Computed values

compound	space group	system	method	remark	work function Φ [eV]
AgSn₅Sb₄(100) surface	I4/mmm, no. 139	12.0-Å-thick slab	HISS	doubtful	4.66
MgSc₅Se₆(010) surface	C2/m, no. 12	5.7-Å-thick slab	DFT-r2SCAN	-	2.91
TaCu2Al	P4/mmm	(110) surface, 4.0 Å film	DFT-PBEsol	-	4.29
Ta₂WMn(001) surface	Pmma, no. 51	8.8-Å-thick slab	HISS+SOC	-	5.14
Hf5Ru4Co	P4/mmm	(110) surface, 6.8 Å film	DFT-PBEsol	-	4.46
Zr₁₂PS₁₉Te₄	-	two-dimensional (2D) nanosheet	DFT-PBEsol	doubtful	6.01
Pt4Pd4Bi	I4/mmm	(100) surface, 12.7 Å film	rev-vdW-DF2	-	4.96
B19 TiAu martensite(100) surface	-	9.2-Å-thick slab	AM05	doubtful	3.90